Calculated properties

When Sr2CaPt9 [R-3m] is calculated with DFT-r2SCAN, the platinum 5d occupation number per atom is 9.1 and the occupied Pt 5d band center relative to the Fermi level is -3.21 eV.

We ran DFT-r2SCAN on Y2PdSi2 [C2/m, no. 12] and found that its yttrium 4d occupation number per atom is 2.1, its occupied Y 4d band center relative to the Fermi level is -2.30 eV, its palladium 4d occupation number per atom is 9.2, its occupied Pd 4d band center relative to the Fermi level is -3.72 eV, its silicon 3p occupation number per atom is 3.0 and its occupied Si 3p band center relative to the Fermi level is -2.86 eV.

We ran DFT-r2SCAN on pyrochlore Gd2Hf2O7 and found that its oxygen 2p occupation number per atom is 4.9 and its mean energy of the filled oxygen 2p states measured from the valence band edge is -2.06 eV.

We ran DFT-r2SCAN on HfZr2Sn [P4/mmm] and found that its hafnium 5d occupation number per atom is 3.0, its occupied Hf 5d band center relative to the Fermi level is -1.71 eV, its zirconium 4d occupation number per atom is 3.2, its occupied Zr 4d band center relative to the Fermi level is -1.63 eV, its tin 5s occupation number per atom is 1.3 and its occupied Sn 5s band center relative to the Fermi level is -8.32 eV.

We ran DFT-r2SCAN on Na2W4O13 [C2/m, no. 12] and found that its tungsten 5d occupation number per atom is 3.0, its mean energy of the filled tungsten 5d states measured from the valence band edge is -4.46 eV, its oxygen 2p occupation number per atom is 4.8 and its mean energy of the filled oxygen 2p states measured from the valence band edge is -2.75 eV.

We ran r2SCAN+rVV10 on C20H17F5N2O2 [P1, no. 1] and found that its carbon 2p occupation number per atom is 2.7, its mean energy of the filled carbon 2p states measured from the valence band edge is -5.03 eV, its hydrogen 1s occupation number per atom is 0.7, its mean energy of the filled hydrogen 1s states measured from the valence band edge is -5.07 eV, its oxygen 2p occupation number per atom is 4.1 and its mean energy of the filled oxygen 2p states measured from the valence band edge is -4.26 eV.

We ran r2SCAN+rVV10 on CsCu2IBrCl [P21/m, no. 11] and found that its bromine 4p occupation number per atom is 5.7, its mean energy of the filled bromine 4p states measured from the valence band edge is -3.08 eV, its chlorine 3p occupation number per atom is 5.7 and its mean energy of the filled chlorine 3p states measured from the valence band edge is -3.79 eV.

We ran r2SCAN+rVV10 on Cs2HgSnI4 [C2/m, no. 12] and found that its tin 5p occupation number per atom is 1.6, its iodine 5p occupation number per atom is 5.5 and its mean energy of the filled iodine 5p states measured from the valence band edge is -1.60 eV.